DFT results

We ran DFT-r2SCAN on trigonal Zn3ScY2 in P-3m1 and found that its absorption of a small sphere in water (400 to 700 nm) is 16 μm²/μm³ and its absorption of a small sphere in water (700 to 1350 nm) is 6.7 μm²/μm³.